{"formula": "strontium bismuth bromide (Sr2BiBr)", "sg": "I41/amd, tetragonal", "xc": "r2SCAN+rVV10", "magnetization M [μ_B/atom]": 0.00}
{"formula": "aluminum telluride (AlTe2)", "sg": "P63mc, hexagonal", "xc": "r2SCAN+D4", "average volume per atom [Å³ per atom]": 28.9}
{"formula": "BaCa4Pt2In intermetallic", "sg": "I4/mcm, tetragonal", "xc": "r²SCAN", "bulk modulus B0 [GPa]": 38}
{"formula": "MoO3", "sg": "Pnma", "case": "(101) surface", "xc": "r2SCAN+U", "IP [eV]": 8.60, "observed": "MoO3 (phase not stated): ionisation energy = 9.6 eV (100 A film evaporated in situ on MAPbI3, UPS)"}
{"formula": "cadmium zirconium nitride (CdZr4N3)", "sg": "P63/mmc, hexagonal", "xc": "r²SCAN", "density ρ [g cm⁻³]": 7.32, "signed distance to the hull of all other phases (positive above) [meV per atom]": 10, "cohesive energy [eV per atom]": 6.28, "DOS at the Fermi level [per eV per atom]": 0.44}
{"formula": "AcPtSn intermetallic", "sg": "P-62m, hexagonal", "xc": "r²SCAN", "calculated VBM–CBM gap [eV]": 0.00}
{"formula": "K4IrCuSn9 intermetallic", "sg": "P4/nmm, tetragonal", "xc": "r2SCAN+rVV10", "average volume per atom [Å³ per atom]": 35.3}
{"formula": "Hf6N", "sg": "Pmma", "case": "(102) surface", "xc": "r²SCAN", "surface energy [J/m²]": 2.12}
{"formula": "Ga2SeS2", "sg": "Cmc21, orthorhombic", "xc": "r2SCAN+rVV10", "E_f [eV per atom]": -0.69}
{"formula": "(01-12) NdHoB2N4 surface", "sg": "R32, rhombohedral", "xc": "r²SCAN", "surface energy [J/m²]": 1.38}
{"formula": "titanium vanadium oxide (Ti5V7O28)", "sg": "R3, rhombohedral", "xc": "r2SCAN+U", "average volume per atom [Å³ per atom]": 15.9}
{"formula": "niobium rhodium boride (Nb3Rh2B4)", "sg": "Immm, orthorhombic", "case": "(141) surface plane", "xc": "r²SCAN", "surface energy [J/m²]": 2.52}
{"formula": "K4Na2(O2)3", "sg": "Pbca", "xc": "HSE06+D3", "calculated direct band gap [eV]": 4.33, "density ρ [g cm⁻³]": 2.58, "signed distance to the hull of all other phases (positive above) [meV per atom]": 37}
{"formula": "zinc beryllium sulfide (Zn2BeS3)", "sg": "Cc, monoclinic", "xc": "HSE06", "calculated VBM–CBM gap [eV]": 4.17}
{"formula": "TaNi12In2Te2", "sg": "I4mm", "xc": "r²SCAN", "magnetization M [μ_B/atom]": 0.00}
{"formula": "Ta13W6Pb", "sg": "I4/mmm", "xc": "PBEsol", "density ρ [g cm⁻³]": 17.34, "signed distance to the hull of all other phases (positive above) [meV per atom]": 38, "DOS at the Fermi level [per eV per atom]": 0.92}